Simulation summary

DFT-PBE gives Cu₆GaSn (space group Pmm2) (+1.6% biaxial strain in the (001) plane) (remark: doubtful: the k-mesh, or the interpolation on it, may be too coarse) a density of states within about 0.2 eV of the Fermi level of 0.298 states/eV per atom.
DFT-PBE predicts that TiPt₂NiSi₄ (space group Pm) (+0.75% uniaxial strain along [010]) has a density of states within about 0.2 eV of the Fermi level of 0.567 states/eV per atom, an energy relative to the unstrained cell of 0.277 meV/atom and a uniaxial stress, positive in tension of 0.759 GPa.
GFN1-xTB (tight binding) predicts that NbWS₂Se₂ (space group P3m1) (-0.8% biaxial strain in the (0001) plane) has a density of states within about 0.2 eV of the Fermi level of 0.754 states/eV per atom, an energy relative to the unstrained cell of 1.044 meV/atom and a mean in-plane stress, positive in tension of -1.384 GPa.
DFT-r2SCAN predicts that Ir₄ZnAlB₄ (space group C2/m) has a density of states within about 0.2 eV of the Fermi level of 0.197 states/eV per atom.